Computed values

| Compound | Space group | System | Method | Remark | Result | experiment |
|---|---|---|---|---|---|---|
| WMoN2 | P63/mmc | neutral W vacancy, 32-atom cell, from the pure elements | PET-OMat-S (machine-learned potential) | - | formation energy 0.16 eV | - |
| TaRe2 | I4/mmm | (110) surface, 8.9 Å film | PBEsol | - | surface energy 3.01 J/m2 | - |
| Mo1 N2 Ti1 | #194 | (11-20) surface, d_slab = 5.7 Å | PET-OMAD-S (machine-learned potential) | - | surface energy 2.35 J/m2 | - |
| Ge1 O4 Si1 | #65 | (100) surface, d_slab = 15.3 Å | PBEsol | - | computed band gap 2.90 eV | - |
| Mo1 S1 Se4 Te3 Ti1 W2 | #6 | - | LDA | doubtful: it includes the strain energy of another functional's geometry | formation energy -0.58 eV/atom | - |
| L12 Ni3Fe | Pm-3m | (111) surface, 6.1 Å film | vdW-DF-cx | - | work function 5.00 eV | - |
| Mo1 Se2 Te2 W1 | #187 | substitutional phosphorus on the selenium site, 1 in every 8 substituted | MACE-MPA-0 (machine-learned potential) | doubtful: it includes the strain energy of another functional's geometry | substitution energy 1.26 eV | - |
| HfGeTe4 | Cmc21 | (110) surface, 3.8 Å film | HSE06@PBE | - | ionization energy 5.43 eV | - |
| 2H-SiC | P63mc | - | MS2 | - | computed smallest direct gap 4.390 eV | SiC (3C, F-43m): smallest direct gap = 6.0 eV (298 K) |
| HfZrO4 | Pc | - | PBEsol | - | lattice constant a 5.113 Å; lattice constant b 5.193 Å; lattice constant c 5.279 Å | - |
| stannite Cu2CdGeSe4 | I-42m | neutral Ge-on-Cd antisite, 32-atom cell, from the pure elements | MACE-MPA-0 (machine-learned potential) | - | formation energy 1.33 eV | - |
| WNb | Cmmm | (010) surface, 9.1 Å film | PBE | - | mean distance to the nearest neighbour 2.742 Å; distance between the film's outermost nuclei 6.907 Å; shortest distance between two atoms 2.679 Å | - |
| Ag1 F1 Se1 Sr1 | #129 | (100) surface, d_slab = 6.3 Å | PBE | - | surface energy 0.62 J/m2 | - |
| WS2 | - | V substituting for W in a sheet, 14.3% V | PBEsol | doubtful | net spin moment of the cell 0.333 μB; largest spin moment on one atom 0.109 μB | - |
| HfGeSiN4 | Cc | - | PET-OMAD-S (machine-learned potential) | - | formation energy -0.88 eV/atom | - |
| beta-brass (CuZn) | - | (110) surface, d_slab = 12.4 Å | LDA | doubtful | density of states within about 0.2 eV of the Fermi level 0.292 states/eV per atom | - |
| C2 Nb1 Ta1 | #187 | - | PBEsol | - | density of states within about 0.2 eV of the Fermi level 0.832 states/eV per atom; mean Fermi velocity 3.354 10⁵ m/s | - |
| C1 V2 | - | (10-10) film, approx. thickness 10 Å, W instead of the outermost V | PBEsol | - | density of states within about 0.2 eV of the Fermi level 0.587 states/eV per atom | - |
| Ge2 Pb1 Si1 | #160 | (11-20) surface, d_slab = 8.5 Å | PBE | - | mean distance to the nearest neighbour 2.516 Å; distance between the film's outermost nuclei 7.683 Å; shortest distance between two atoms 2.426 Å | - |
| As1 In4 N3 | #215 | substitutional phosphorus on the nitrogen site, 1 in every 12 substituted | PBE | - | lattice constant a 5.388 Å; mean distance from the doped site to its 4 nearest neighbours 2.568 Å; change in volume per atom 3.026 % | - |
| Al3 As1 Sb2 | #156 | (11-20) surface, d_slab = 8.6 Å | PBE+D3(BJ) | - | electron affinity 4.12 eV | - |
| Al3 Co1 Ir1 Ni1 | #99 | - | PBEsol | - | bulk modulus 200 GPa | - |
| As3 B1 In2 | #44 | (100) surface, d_slab = 7.8 Å | r²SCAN | - | surface energy 0.42 J/m2 | - |
| Li | #166 | neutral lithium self-interstitial, (111) biaxial strain ε = +2%, 36-atom cell, relative to the pure elements | SCAN | doubtful: it includes the strain energy of another functional's geometry | formation energy 0.70 eV | - |
| Cr1 H1 Ti1 | #38 | (010) surface, d_slab = 4.8 Å | PBEsol | doubtful: it includes the strain energy of another functional's geometry | surface energy 2.36 J/m2 | - |
| GeC7 | P-43m | - | r²SCAN | - | computed widest gap near the Fermi level 2.579 eV; computed gap between filled and empty levels 2.579 eV | - |
| MoRu | P-6m2 | (11-20) surface, 9.7 Å film | PW91 | doubtful: it includes the strain energy of another functional's geometry | surface energy 2.58 J/m2 | - |
| Al1 N5 Sc4 | #71 | (010) surface, d_slab = 4.4 Å | PBEsol | - | ionization energy 3.56 eV | - |
| N3 Na1 Si2 | #36 | (110) surface, d_slab = 14.3 Å | revTPSS | - | ionization energy 4.41 eV | - |
| La1 O8 Sc1 Ta2 | #5 | - | MACE-MPA-0 (machine-learned potential) | - | volume 12.8 Å³/atom | - |
| Al12 Mo1 | #204 | (001) surface, d_slab = 3.8 Å | PBE | - | surface energy 1.20 J/m2 | - |
| Zr2O2STe | P21 | - | LDA | - | lattice constant a 5.810 Å; lattice constant b 5.790 Å; lattice constant c 5.845 Å; density 6.322 g/cm³; mean distance to the nearest neighbour 2.283 Å; β of the conventional cell 91.95 ° | - |